Calculated properties

orthorhombic MgV₂O₄ (Cmcm), ferromagnetic; DFT-HSE06 (remark: doubtful: it includes the strain energy of another functional's geometry); formation enthalpy: -2.70 eV atom⁻¹
trigonal Hf₃S₂Se₂Te₂ (P3m1); DFT-r2SCAN (remark: doubtful: it includes the strain energy of another functional's geometry); formation enthalpy: -1.44 eV atom⁻¹
orthorhombic Ga₃PAs₂ (Immm); r2SCAN+D4; formation enthalpy: -0.05 eV atom⁻¹
rhombohedral In₄Al₃Sb₇ (R3m), R3m configuration, 43% heteroatomic pairs; DFT-HSE06; formation enthalpy: -0.23 eV atom⁻¹
tetragonal Nb₄VRh₅ (P4/mmm); DFT-PBEsol; formation enthalpy: -0.42 eV atom⁻¹
SiC (P-4m2); MS-B86bl; formation enthalpy: 0.57 eV atom⁻¹; vs lab value: SiC (phase not stated): formation enthalpy -65.3 kJ/mol (298 K)
trigonal Cd₇BeS₆Se₂ (P3m1); SevenNet-0 (machine-learned potential); formation enthalpy: -0.63 eV atom⁻¹
orthorhombic Au₃TeF₈ (C222); DFT-PBEsol; formation enthalpy: -1.00 eV atom⁻¹
cubic Fe₃As (Pm-3n); DFT (LDA) (remark: doubtful: it includes the strain energy of another functional's geometry); formation enthalpy: -0.06 eV atom⁻¹
NaAg3HfS4 (P-43m); DFT-PBEsol; formation enthalpy: -0.77 eV atom⁻¹
trigonal Pb₃Hg₅S₇Se (P3m1); DFT-HSE06 (remark: doubtful: it includes the strain energy of another functional's geometry); formation enthalpy: -0.27 eV atom⁻¹
monoclinic SbAs₃Te₆ (P2₁/m); DFT (LDA) (remark: doubtful: it includes the strain energy of another functional's geometry); formation enthalpy: 0.04 eV atom⁻¹
TiNi6Al (Pmm2); DFT-PBEsol; formation enthalpy: -0.43 eV atom⁻¹
tetragonal Ga₂SiO (I-42d); BEEF-vdW; formation enthalpy: -0.54 eV atom⁻¹
trigonal Mo₂Pt₂S₅Te₃ (P3m1); mBEEF (remark: doubtful: it includes the strain energy of another functional's geometry); formation enthalpy: -0.13 eV atom⁻¹
cubic Fe₃In (Fm-3m); SevenNet-l3i5 (machine-learned potential); formation enthalpy: 0.18 eV atom⁻¹
tetragonal Cd₂ZnS₃ (I4/mmm); DFT-r2SCAN; formation enthalpy: -0.66 eV atom⁻¹
Ti2HfMoC4 (C2/m); PET-OMat-S (machine-learned potential); formation enthalpy: -0.70 eV atom⁻¹
monoclinic Ti₂VMoSe₈ (Cm); DFT-HSE06 (remark: doubtful: it includes the strain energy of another functional's geometry); formation enthalpy: -0.92 eV atom⁻¹
rhombohedral In₃GaSb₄ (R-3m); DFT-PBEsol; formation enthalpy: 0.02 eV atom⁻¹
orthorhombic ScCrO₄ (Cmcm); DFT (LDA) (remark: doubtful: it includes the strain energy of another functional's geometry); formation enthalpy: -2.74 eV atom⁻¹
tetragonal Ir₂PtNi (I-4m2); DFT-PBEsol; formation enthalpy: 0.01 eV atom⁻¹
rhombohedral CuGaSeTe (R3m); DFT (LDA); formation enthalpy: -0.25 eV atom⁻¹
tetragonal HfNb₃N₂ (P4mm); DFT-HSE06; formation enthalpy: -0.97 eV atom⁻¹
trigonal AsAl₃N₂P₂ (P3m1); PET-OMat-S (machine-learned potential); formation enthalpy: -0.45 eV atom⁻¹
monoclinic Rb₂NbBr₂I₄ (C2/m); revTPSS (remark: doubtful: it includes the strain energy of another functional's geometry); formation enthalpy: -1.17 eV atom⁻¹
monoclinic Ca₂RuPtO₆ (C2/m); r2SCAN+rVV10 (remark: doubtful: it includes the strain energy of another functional's geometry); formation enthalpy: -2.01 eV atom⁻¹
cubic V₆RuCo (Pm-3); DFT-r2SCAN; formation enthalpy: -0.22 eV atom⁻¹
tetragonal Ti₄CoHg₃ (P4/mmm); DFT (LDA) (remark: doubtful: it includes the strain energy of another functional's geometry); formation enthalpy: -0.18 eV atom⁻¹
bulk Janus 2H-MoSSe; r2SCAN+rVV10; formation enthalpy: -0.63 eV atom⁻¹
hexagonal palladium monotelluride (PdTe) (P6₃mc); r2SCAN-L; formation enthalpy: -0.12 eV atom⁻¹; vs lab value: PdTe (P63/mmc): formation enthalpy -39 kJ/mol, or -0.2 eV/atom (298 K)
orthorhombic CsMg₂Zn₂As₃ (Pmmm); SevenNet-l3i5 (machine-learned potential); formation enthalpy: -0.49 eV atom⁻¹